r2SCAN ΔSCF on r2SCAN+rVV10 geometries run on β-Si₃N₄ (0001) with surface densities of 6.0 nm⁻² for NH₂ and 6.0 nm⁻² for NH, V atom (in C6H14O3V; bonded to 3 O, and to N of the surface) of the adsorbed product of the step N-H* + VO(OiPr)3 → N-VO(OiPr)2* + iPrOH, surface concentration Γ = 0.67 nm⁻² (remark: not checked against measurements; the product may have lower forms; less sure, as electrons probably drifted into a level that the hole pulls down; less sure for a transition metal in a compound) finished: core-level V 2p3/2 binding-energy shift (relative to V bonded to 4 O in gaseous VO(OiPr)3) = -1.91 eV, final-state (screening) part of the V 2p3/2 shift (relative to V bonded to 4 O in gaseous VO(OiPr)3) = -1.28 eV
ωB97M(2) with measured sublimation enthalpies and rev-vdW-DF2's formation energy of the solid run on the reaction 3 MoH2Cp2(g) + 2 Si2Cl6(g) + 12 H2(g) → Mo3Si(s) + 3 SiCl4(g) + 15 C2H4(g) (remark: the same calculation in ωB97M-V missed its lab check) finished: ΔH(298 K) of reaction = -1.07 eV
LAK on r2SCAN geometries run on amorphous InZnO_x (In/Zn = 2/1), O atom (bonded to 4 In; 3.95 Å from the defect) at interstitial H (charge +1; as a hydroxyl; nearest metals In at 2.6 Å, Zn at 2.6 Å, In at 2.7 Å, In at 2.7 Å and In at 3.0 Å) (remark: such values missed their lab check; a learned potential made the glass; includes a lasting rearrangement of the glass) finished: C_Q(¹⁷O) = 2.44 MHz
PBEsol on r2SCAN geometries run on IrO₂ (P4₂/mnm, #136), silver diffusing by the vacancy mechanism, substituting for Ir, as a complex with a vacant Ir site (remark: not checked against measurements; a structure wasn't relaxed in its final electronic state) finished: impurity–vacancy binding energy (positive if attractive) = 0.09 eV
PBEsol on HSE06 geometries run on C-type O₃Y₂, fluorine on the oxygen site paired with nitrogen on the oxygen site, defect charge +1, electron spin 1/2, point symmetry ~C1 finished: summed spin population Σρ(F) = 0.00 electrons, summed spin population Σρ(N) = 0.78 electrons, summed spin population Σρ(O) = 0.20 electrons, summed spin population Σρ(Y) = 0.03 electrons
r2SCAN on r2SCAN+rVV10 geometries run on bare anatase TiO2(101), surface Ti atom (bonded to 5 O, and to C of the adsorbate; 0.7 Å below the adsorbate-free surface's top heavy atom) beside intact adsorbed pyrrole, coverage 0.86 per nm² finished: ground-state Bader charge of Ti = 2.27 e
HSE06 hybrid DFT run on low quartz (O₂Si), aluminum on the silicon site paired with sulfur on the oxygen site, charge 0, spin 1/2, about C1 symmetry, nucleus: O with 1 Si at 1.59 Å and 1 Al at 1.69 Å, 3.01 Å from the atom with the most spin finished: ¹⁷O hyperfine coupling (Axx + Ayy + Azz)/3 = -1.01 MHz, anisotropic ¹⁷O hyperfine coupling constant b (A∥ = a + 2b) = -3.09 MHz, oxygen-17 quadrupole coupling constant (QCC) = -3.87 MHz, asymmetry parameter of the electric-field-gradient (EFG) tensor = 0.22, net spin within the atom's Voronoi cell = 0.017 electrons, Np↑ − Np↓ in the atom's PAW sphere = 0.014 electrons
r2SCAN+rVV10 run on a-Si:H with 10 at.% H (H₁₂Si₁₀₈ model), reaction Si-H + NH3 → Si-NH2 + H2 of one molecule with one Si-H bond, at one 1.5 Å bond picked as typical, with the attacked Si bonded to H at 1.50, Si at 2.33, Si at 2.35 and Si at 2.48 Å, and the leaving H to 1 Si, at the transition state (remark: a learned potential made the glass; the highest of 2 saddles) finished: Bader charge on the attacked Si atom = 0.52 e, net Bader charge on the departing H = -0.41 e, partial charge (Bader) on the molecule's N = -1.50 e, transferred-H Bader charge = 0.33 e
r2SCAN meta-GGA run on amorphous In-Ga oxide (In:Ga = 1:2), O atom (bonded to 1 In and 2 Ga; 2.91 Å from the defect) at an O vacancy (charge 0; the missing O was bonded to 1 In and 3 Ga; nearest metals Ga at 1.6 Å, Ga at 1.7 Å, Ga at 2.3 Å, In at 2.7 Å and Ga at 3.2 Å) (remark: such values missed their lab check; a learned potential made the glass) finished: C_Q(¹⁷O) = 5.75 MHz, EFG tensor asymmetry = 0.53
HSE06 hybrid DFT run on monoclinic Ga₂O₃, calcium on the gallium site paired with silicon on the gallium site, charge +1, spin 1/2, on the Ga site with 4 O at a mean 1.84 Å and the Ga site with 6 O at a mean 2.00 Å, about C1 symmetry, nucleus: Ga with 6 O at 1.93 to 2.06 Å, 2.06 Å from the atom with the most spin (remark: the isotropic part lacks core polarization) finished: Fermi contact term for ⁶⁹Ga = -46.2 MHz, ⁶⁹Ga anisotropic hyperfine parameter b (A∥ = a + 2b) = -0.64 MHz
detailed balance with unit sticking on r2SCAN+rVV10//rev-vdW-DF2 run on Al(Me-amd)Cl2 adsorbed on Al/Cu-terminated θ-CuAl2(101), Me-amd: N,N'-dimethylacetamidinate (remark: the same calculation in rev-vdW-DF2 missed its lab check on binding energies; some starts fell apart, so it may be short-lived) finished: base-10 logarithm of the desorption rate constant in s⁻¹ at 200 °C = 0.7, base-10 logarithm of the desorption rate constant in s⁻¹ at 300 °C = 3.9, base-10 logarithm of the desorption rate constant in s⁻¹ at 400 °C = 6.1
r2SCAN meta-GGA run on amorphous GaZnO_x (Ga/Zn = 1/1), Ga atom (bonded to 4 O; 2.38 Å from the defect) at interstitial H (charge +1; as a hydroxyl; nearest metals Ga at 2.4 Å, Ga at 2.5 Å, Zn at 2.8 Å, Zn at 2.8 Å and Ga at 3.0 Å) (remark: not checked against measurements; a learned potential made the glass; without the cell's charged background, about 0.2 eV higher per unit of positive charge; with the core hole its sign may differ) finished: initial-state Ga 1s core-level binding energy shift relative to the Ga average in the defect-free film = 0.43 eV, initial-state gallium 1s core-electron binding energy minus that of the same atom without the defect = 0.71 eV
DFT (PBEsol) run on Cl occupying Mo sites at the coincidence-lattice interface of tetragonal MoSi₂(110) against N-terminated TaN(0001) (WC structure), 0.71 nm² of interface per solute atom, surface cell ratio 4:9, relative rotation 0.1°, residual TaN strain 2.8% / 2.5% (remark: the same calculation in r2SCAN missed its lab check; an idealized interface, with no sites tried inside the TaN; may depend strongly on the coverage; the fracture surfaces are metastable) finished: Rice-Wang ΔW_sep per solute, solute retained on the cleaved MoSi₂ surface (< 0 embrittling) = -4.50 eV
PBEsol on HSE06 geometries run on w-AlN, nickel on the aluminum site, charge -2, spin 1/2, about Cs symmetry, nucleus: Al with 4 N at 1.82 to 1.93 Å, 3.05 Å from the atom with the most spin (remark: the isotropic part lacks core polarization) finished: a_iso(²⁷Al) = -3.58 MHz, b(²⁷Al) = (A∥ − A_iso)/2 = 0.68 MHz
DFT (PBEsol) run on zinc-blende phase of Al₀.₆₇Sc₀.₃₃N in which zinc substitutes for 4.17% of the cations and oxygen for 4.17% of the anions, unstressed, disorder represented by a single Al₃₀Sc₁₆Zn₂N₄₆O₂ quasirandom cell (remark: not checked against measurements) finished: energy relative to the wurtzite-type (B4) structure = 100.2 meV per formula unit
LAK ΔSCF on r2SCAN geometries run on amorphous GaZnO_x (Ga/Zn = 5/1), O atom (neighbours Ga at 1.83 Å (which has 4 O), Ga at 1.88 Å (4 O), Ga at 1.90 Å (4 O); 3.55 Å from the defect) at an O vacancy with one H 3.9 Å away (charge +1; as H on metal; the missing O was bonded to 3 Ga; the metals nearest to the vacant site are Ga at 1.8 Å, Ga at 2.1 Å, Ga at 2.4 Å, Ga at 2.9 Å and Ga at 3.2 Å) (remark: not checked against measurements; a learned potential made the glass; without the cell's charged background, about 0.2 eV higher per unit of positive charge) finished: ΔBE(O 1s) relative to the O mean in the defect-free film = 0.67 eV
r2SCAN meta-GGA run on HfO₂ (Pca2₁, #29), lanthanum on the hafnium site paired with yttrium on the hafnium site, lowest formation energy configuration for each q (remark: not checked against measurements) finished: lowest principal elastic dipole moment at charge 0 (positive sign: defect expands the lattice) = 22.8 eV, middle principal value of the elastic dipole tensor Pij at q = 0 (positive = expands the crystal) = 27.2 eV, maximum eigenvalue of the elastic dipole tensor Pij for q = 0 (positive = expansive) = 35.4 eV
HSE06 hybrid DFT run on 4H-CSi, aluminum on the silicon site paired with a carbon antisite on the silicon site, lowest formation energy configuration for each q (remark: not checked against measurements) finished: lowest principal value of the elastic dipole tensor for q = -1, EF = E_VBM (positive = expansive) = -11.4 eV, middle eigenvalue of the elastic dipole tensor, charge state -1, EF at the valence band maximum (positive for lattice expansion) = -9.1 eV, largest principal value of the elastic dipole tensor in charge state -1 with the Fermi level at the VBM (positive for lattice expansion) = -7.1 eV
r2SCAN-D4/SMD//B3LYP-D4 run on aqueous cleavage of the Ge-O bond of Ge(GeH3)3-OH (a cluster model of germanium) by OH⁻, 3 additional explicit water molecules, 1 M etchant, associative mechanism (remark: this method missed its lab check; no saddle was found, so a constrained structure stands in for it) finished: ΔG‡(TS1) vs. separated reactants (Ge–O formation, 25 °C) = 36.2 kJ mol⁻¹
r2SCAN+rVV10 run on H-covered Al₀.₅Ga₀.₅N(0001), reaction H* + H* → H2(g) (recombinative desorption) at two neighbouring top atoms (Ga-H and Ga-H), 0.75 ML H (per top-layer atom), cell area 1.02 nm² (remark: one random arrangement of the alloy) finished: dTS(H-H) for the new bond = 0.78 Å, interatomic Ga-H distance at the TS for the shorter of two bonds that break = 2.41 Å, transition-state Ga-H bond length, longer of the two bonds broken = 2.47 Å, lower bound on the imaginary frequency of the transition state = 405 cm^-1
r2SCAN+rVV10//rev-vdW-DF2 run on the reaction SiHCl3* → SiHCl2* + Cl* on Si-terminated CoSi2(111) precovered with 0.7 iPr-dad per nm², 1.49 nm² cell, iPr-dad: 1,4-diisopropyl-1,4-diazabutadiene (remark: not checked against measurements) finished: reaction energy with each species adsorbed separately = -1.10 eV
transition-state theory on HSE06-D3(BJ)//r2SCAN+rVV10 run on Cl-Si(100) surface (2×1, 1 Cl on each dimer atom), etch step Cl2(g) → Cl (on the site's neighbour Si) + Cl (on the site's own Si), with the surface's Si-Si parted (the first reaction of Cl2 near the Si-Si back bond of (*O)(*Si)(*SiCl)SiCl; O inserted in one of its back bonds), periodic slab with a lateral area of 1.18 nm² (remark: r2SCAN+rVV10 missed its lab check on barriers; another bond may react more easily) finished: decadic logarithm of the barrier-crossing frequency per vacant site in s⁻¹ from the gas at 1 Torr and 25 °C = -7.7, decadic logarithm of the barrier-crossing frequency per vacant site in s⁻¹ from the gas at 1 Torr and 250 °C = -3.3, decadic logarithm of the barrier-crossing frequency per vacant site in s⁻¹ from the gas at 1 Torr and 600 °C = -0.8, log10 of the rate constant in s⁻¹ for passage from the adsorbed state through the TS at 25 °C = -1.1, log10 of the rate constant in s⁻¹ for passage from the adsorbed state through the TS at 250 °C = 4.4
ωB97M-V//ωB97X-D3(BJ) run on gas-phase protolysis Pt(acac)2 + H2O2 → Pt(acac)(OOH) + Hacac, Hacac: acetylacetone (enol), acac: acetylacetonate (remark: this method missed its lab check on transition metals' reaction enthalpies) finished: ΔrH(298 K) = 127.7 kJ mol⁻¹, ΔG_rxn (100 °C, 1 bar) = 112.0 kJ mol⁻¹, ΔG_rxn (200 °C, 1 bar) = 107.3 kJ mol⁻¹, ΔG_rxn (300 °C, 1 bar) = 102.5 kJ mol⁻¹, ΔG_rxn (400 °C, 1 bar) = 97.7 kJ mol⁻¹
RPBE//r2SCAN+rVV10 run on 5-fold site on the GaF₃(011̄2) surface, reaction Ga* + CO(g) → Ga(CO)* at a top Ga atom (originally bonded to 5 F), lateral cell area of 2.01 nm² (remark: not checked against measurements) finished: reaction energy of the ligand's uptake = -0.33 eV